Simulation summary

Crystal; Space group; Case; Method; Remark; Result
Fe3Ga; Pm-3n; Mn substituting for Fe, 1 in 24; r2SCAN; -; "electronic density of states near the Fermi level (within about 0.4 eV) 0.610 states/eV per atom; spin polarization around the Fermi energy -35.85 %; total magnetic moment per cell 61.51 μB; largest single-site spin moment (m_max) 3.229 μB"
tetragonal ScPd6Sb; P4/mmm; neutral Sb antisite on the Sc site (Sb_{Sc}), 32-atom supercell; N12; -; electronic density of states near the Fermi level (within about 0.4 eV) 0.438 states/eV per atom
tetragonal Ti2W; I4/mmm; -; HSE06; -; electronic density of states near the Fermi level (within about 0.4 eV) 1.142 states/eV per atom
triclinic Sr3PtSn3; P-1; neutral interstitial N atom (N_{i}), 28-atom supercell; r2SCAN; -; electronic density of states near the Fermi level (within about 0.4 eV) 0.406 states/eV per atom
tetragonal Ba2CoPtO6; I4/mmm; W replacing Pt (W_{Pt}), 1-in-4 replacement; WC; not the ground state; "electronic density of states near the Fermi level (within about 0.4 eV) 0.516 states/eV per atom; spin polarization around the Fermi energy -71.50 %; total magnetic moment per cell 17.85 μB; largest single-site spin moment (m_max) 2.762 μB"
orthorhombic Ru3Co5; Cmm2; -; r2SCAN; -; "electronic density of states near the Fermi level (within about 0.4 eV) 1.085 states/eV per atom; spin polarization around the Fermi energy -13.76 %; largest single-site spin moment (m_max) 1.881 μB"
tetragonal Co3Ni2Si10; I4/mmm; -; SOGGA; -; electronic density of states near the Fermi level (within about 0.4 eV) 0.209 states/eV per atom
rhombohedral Ti2TaMo2; R-3m; -; r2SCAN; -; electronic density of states near the Fermi level (within about 0.4 eV) 1.042 states/eV per atom
Ta4Se3S5; Cm; -; rVV10; -; "electronic density of states near the Fermi level (within about 0.4 eV) 0.497 states/eV per atom; mixing enthalpy with respect to R-3m TaS2 and R-3m TaSe2 0.391 meV/atom"
tetragonal ScTiNi4Al2; P4/mmm; W replacing Ti (W_{Ti}), 1-in-4 replacement; r2SCAN; -; electronic density of states near the Fermi level (within about 0.4 eV) 0.638 states/eV per atom
tetragonal Sr2TiPd3As4; P-4m2; neutral Ti antisite on the Pd site (Ti_{Pd}) (5-fold site), 40-atom supercell; r2SCAN+rVV10; -; electronic density of states near the Fermi level (within about 0.4 eV) 0.499 states/eV per atom
rhombohedral Ti2WNb2C5; R3m; -; vdW-DF3-opt1; -; electronic density of states near the Fermi level (within about 0.4 eV) 0.333 states/eV per atom
trigonal HfTaSnS6; P3m1; Se replacing S (Se_{S}) (site 3 of 6), 1-in-24 replacement; r2SCAN+D3(BJ); -; electronic density of states near the Fermi level (within about 0.4 eV) 0.230 states/eV per atom
rhombohedral Ag3Al4; R3; neutral Al self-interstitial (Al_{i}), 28-atom supercell; HSE06; -; electronic density of states near the Fermi level (within about 0.4 eV) 0.282 states/eV per atom
monoclinic RaAs3; C2/m; Rb replacing Ra (Rb_{Ra}), 1-in-8 replacement; HSE06; -; electronic density of states near the Fermi level (within about 0.4 eV) 0.100 states/eV per atom
V4W5; I4/mmm; neutral V-on-W antisite (14-fold site), 27-atom cell; vdW-DF2; -; electronic density of states near the Fermi level (within about 0.4 eV) 0.893 states/eV per atom
tetragonal MnCo2Al; P4/mmm; neutral Co vacancy defect (Vac_{Co}), 32-atom supercell; PBEsol; -; "electronic density of states near the Fermi level (within about 0.4 eV) 0.758 states/eV per atom; spin polarization around the Fermi energy 47.27 %; total magnetic moment per cell 29.97 μB; largest single-site spin moment (m_max) 2.743 μB"
tetragonal Ca4CuGa; I422; neutral Cu vacancy defect (Vac_{Cu}), 24-atom supercell; HSEsol; -; electronic density of states near the Fermi level (within about 0.4 eV) 0.690 states/eV per atom
tetragonal RhCu2In; I-4m2; neutral In antisite on the Rh site (In_{Rh}), 32-atom supercell; PBEsol; -; electronic density of states near the Fermi level (within about 0.4 eV) 0.381 states/eV per atom
orthorhombic Ca2Ni2GaC; Immm; neutral Ga antisite on the Ca site (Ga_{Ca}), 24-atom supercell; PBEsol; -; electronic density of states near the Fermi level (within about 0.4 eV) 0.428 states/eV per atom
orthorhombic Al5N2PSb2; Imm2; -; OFR2; -; electronic density of states near the Fermi level (within about 0.4 eV) 0.210 states/eV per atom
Y2Ir4Ge3Si; P-4m2; neutral Ir vacancy (site 3 of 3), 30-atom cell; r2SCAN+SOC; -; electronic density of states near the Fermi level (within about 0.4 eV) 0.396 states/eV per atom
rhombohedral LiIrPb2O6; R3; Pt replacing Li (Pt_{Li}), 1-in-4 replacement; HSE06; -; electronic density of states near the Fermi level (within about 0.4 eV) 0.259 states/eV per atom
Ba3CaAu; R-3m; -; HSE06; -; electronic density of states near the Fermi level (within about 0.4 eV) 1.084 states/eV per atom
tetragonal W2B; I4/mcm; -; r2SCAN; -; electronic density of states near the Fermi level (within about 0.4 eV) 0.506 states/eV per atom
trigonal TiPt4S3Se7; P3m1; neutral Se antisite on the Pt site (Se_{Pt}) (site 1 of 4), 45-atom supercell; rVV10; doubtful: the average over energy may be far from the value at the Fermi level itself, and can even change the other way; electronic density of states near the Fermi level (within about 0.4 eV) 0.301 states/eV per atom
trigonal SrLaIr2Ga2; P-3m1; -; vdW-DF; -; electronic density of states near the Fermi level (within about 0.4 eV) 0.584 states/eV per atom
monoclinic Sn3Ge2Si7; Cm; -; vdW-DF3-opt1; -; electronic density of states near the Fermi level (within about 0.4 eV) 0.114 states/eV per atom
hexagonal Ag2PdSn; P-6m2; In replacing Pd (In_{Pd}), 1-in-9 replacement; r2SCAN+SOC; doubtful; electronic density of states near the Fermi level (within about 0.4 eV) 0.431 states/eV per atom
orthorhombic Fe5BrO8; Pmm2; distant dopant pair; optB88-vdW+U; -; "electronic density of states near the Fermi level (within about 0.4 eV) 0.280 states/eV per atom; spin polarization around the Fermi energy 38.46 %; total magnetic moment per cell 47.6 μB; largest single-site spin moment (m_max) 4.277 μB"
hexagonal La3Co3Sb; P6_3/m; -; r2SCAN; doubtful: the cells may differ in a second way, such as a distortion that only some of them made, so their differences needn't come from the stated change; "electronic density of states near the Fermi level (within about 0.4 eV) 0.946 states/eV per atom; spin polarization around the Fermi energy -43.98 %; largest single-site spin moment (m_max) 1.593 μB"
tetragonal ZrS; P4/nmm; Mg replacing Zr (Mg_{Zr}), dopant: Mg, 12.5%; PBEsol; -; electronic density of states near the Fermi level (within about 0.4 eV) 0.543 states/eV per atom